Calculated properties

* Be$_2$Si$_2$AsP$_3$ (Pm, No. 6): rSCAN (remark: doubtful: it includes the strain energy of another functional's geometry) energy of mixing ΔE$_{mix}$ (reference states: BeSiP$_2$ and BeSiAs$_2$, both in space group R3m) 16.03 meV/atom